DFT-HSE06 run on Si atom occupying the N lattice site of a freestanding h-BN single layer (remark: such sites, shapes and spins missed their lab check) finished: net magnetic moment from spin at q = -1 = 0.0 μ_B, nearest-neighbour Si–B distance in charge state -1 = 1.96 Å, Bader charge of the Si atom in charge state -1 = 1.30 e
DFT-HSE06 run on missing O atom near the interface of amorphous HfO2 with amorphous InGa3Zn2O8, distance to interface 2 = 4.0 Å, in a-InGa3Zn2O8, nearest neighbors 1 × Ga, 3 × In (remark: one site in one model) finished: net spin magnetic moment in charge state +2 = 0.00 μ_B, closest Ga···In approach across the vacancy at charge state +2 = 3.50 Å
HSE06+D3(BJ) run on S vacancy near the interface between amorphous HfO2 and monolayer WS2, HfO2 on top, depth 1.5 Å in the WS2 monolayer from interface 2, 3 W neighbours (remark: one site in one model) finished: net spin magnetic moment in charge state -2 = 0.00 μ_B, shortest W-W distance across the vacancy in charge state -2 = 2.83 Å
DFT-HSE06 run on missing O atom with F added, near the boundary of amorphous SiO2 on amorphous InGaZnO4 (model 2), 0.4 angstroms inside the SiO2 (amorphous) from interface 1 (remark: one site in one model) finished: net spin magnetic moment in charge state +1 = 0.00 μ_B, nearest-neighbor distance of the F atom, to Si, charge state +1 = 1.64 Å, intrinsic atomic orbital charge, F atom, q = +1 = -0.50 e
DFT-HSE06 run on an O vacancy with added N near the interface of amorphous Al2O3 on amorphous InGaZnO4, 2.4 Å into the amorphous InGaZnO4 from interface 1 (remark: one site in one model) finished: net spin magnetic moment in charge state -1 = 0.00 μ_B, nearest-neighbor distance of the N atom, to Ga, charge state -1 = 1.937 Å, intrinsic atomic orbital charge, N atom, q = -1 = -1.05 e
DFT-HSE06 run on nitrogen vacancy near the Si3N4/Si(001) interface, 0.1 Å on the Si side of interface 1, site bonded to 3 Si atoms (remark: one site in one model) finished: net spin magnetic moment in charge state -1 = 0.00 μ_B, shortest Si-Si distance across the vacancy in charge state -1 = 2.72 Å
DFT-HSE06 run on Ag_Pt defect in a free-standing 1T-PtS2 monolayer (remark: such sites, shapes and spins missed their lab check) finished: net magnetic moment from spin at q = +1 = 0.0 μ_B, nearest-neighbour Ag–S distance in charge state +1 = 2.42 Å, Bader charge of the Ag atom in charge state +1 = 0.60 e, net magnetic moment from spin at q = 0 = 1 μ_B, nearest-neighbour Ag–S distance in charge state 0 = 2.40 Å, Bader charge of the Ag atom in charge state 0 = 0.61 e
DFT-HSE06 run on an adatom of H on free-standing monolayer phosphorene (remark: such sites, shapes and spins missed their lab check) finished: net magnetic moment from spin at q = +1 = 0.0 μ_B, nearest-neighbour H–P distance in charge state +1 = 1.41 Å, z(H) − z(outer atomic plane), charge state q = +1 = 0.93 Å, Bader charge of the H atom in charge state +1 = -0.44 e, net magnetic moment from spin at q = 0 = 1 μ_B, nearest-neighbour H–P distance in charge state 0 = 1.43 Å
DFT-HSE06 run on N vacancy with added H near the interface of pseudomorphic Al0.25Ga0.75N on GaN(0001), Al0.25Ga0.75N/GaN interface 1, gallium-polar (0001) orientation of the GaN, 1.6 Å into the GaN (remark: one site in one model; the passivant doesn't stay bonded at the defect) finished: net spin magnetic moment in charge state +2 = 0.00 μ_B, intrinsic atomic orbital charge, H atom, q = +2 = -0.17 e
DFT-HSE06 run on magnesium on the gallium site with added hydrogen near the interface of a-Al2O3 on a-InGa3Zn2O8, 2.3 angstroms inside the InGa3Zn2O8 (amorphous) from interface 1 (remark: one site in one model) finished: net spin magnetic moment in charge state 0 = 0.00 μ_B
RPBE-D3(0) on r²SCAN+rVV10 geometries run on one B atom on free-standing monolayer h-BN with a divacancy, TS geometry for crossing the membrane (remark: changing places with one of the sheet's atoms may be far easier) finished: total magnetic moment μ_tot (spin contribution) = 1 μ_B
DFT-HSE06 run on Ga vacancy near the interface of Al2O3 on GaN(0001), 0.8 Å deep in GaN from interface 1, the Ga-polar (0001) face of GaN in contact with Al2O3, coordinated by 3 N and 1 O (remark: one site in one model; the defect moves or rebonds away from this site) finished: net spin magnetic moment in charge state +2 = 1 μ_B, shortest N-N distance across the vacancy in charge state +2 = 1.19 Å, Hirshfeld spin population of the most spin-polarized atom, N, charge state +2 = 0.60 μ_B
DFT-HSE06 run on O vacancy near the SiO2/4H-SiC interface on the polar basal-plane faces, 4.0 Å into a-SiO2 from interface 1, SiO2/4H-SiC(0001) (Si face), 2 Si neighbors (remark: one site in one model) finished: net spin magnetic moment in charge state 0 = 0.00 μ_B, shortest Si-Si distance across the vacancy in charge state 0 = 2.50 Å
DFT-HSE06 run on O vacancy near the interface of monoclinic ZrO2(001) on amorphous SiO2, 5.9 Å into monoclinic ZrO2 from interface 1, site bonded to 3 Zr (remark: one site in one model) finished: net spin magnetic moment in charge state +2 = 0.00 μ_B, shortest Zr-Zr distance across the vacancy in charge state +2 = 3.63 Å
DFT-HSE06 run on near-interface Ge vacancy in SiO2/Si0.75Ge0.25(001) (Si0.75Ge0.25 pseudomorphic to Si), d_int = 6.3 Å in Si0.75Ge0.25 (interface #1), 1NN shell: 1 Ge, 3 Si (remark: one site in one model) finished: net spin magnetic moment in charge state -2 = 0.00 μ_B, shortest Si-Si distance across the vacancy in charge state -2 = 2.68 Å
DFT-HSE06 run on an adatom of Sn on free-standing monolayer GaS (remark: such sites, shapes and spins missed their lab check) finished: net magnetic moment from spin at q = +2 = 0.0 μ_B, nearest-neighbour Sn–S distance in charge state +2 = 2.70 Å, z(Sn) − z(outer atomic plane), charge state q = +2 = 1.81 Å, Bader charge of the Sn atom in charge state +2 = 1.21 e, net magnetic moment from spin at q = +1 = 1 μ_B, nearest-neighbour Sn–S distance in charge state +1 = 2.75 Å